First-principles data

At the r²SCAN+rVV10 level, SrAg5Te4 (Immm, no. 71) shows a DOS at the Fermi level of 0.47 per eV per atom.

At the r²SCAN+rVV10 level, C10H14F6N2O4V2 (P-1, no. 2) shows an energy above the ground-state hull of 145 meV atom⁻¹, an E_coh per atom of 4.85 eV/atom and a density ρ of 2.10 g/cm3.

At the DFT (r2SCAN) level, tin-119 Mössbauer spectra of SrCuSn4 (P21/m, no. 11) shows a mean IS (vs. CaSnO3 or SnO2) of 2.40 mm/s.

At the r²SCAN+rVV10 level, Y5ZnTe4 (I4/m, no. 87) (remark: metallic, and in good metals electrons carry most of the heat) shows an electronic part of the thermal conductivity (WF law, r2SCAN, 300 K) of 14 W/(m K), a K/G of 1.72, a speed of sound (longitudinal) of 4.29 km s⁻¹, a shear wave velocity of 2.46 km s⁻¹, an average sound velocity of 2.73 km s⁻¹, a θD of 266 K and a minimum lattice thermal conductivity of 0.55 W/(m K).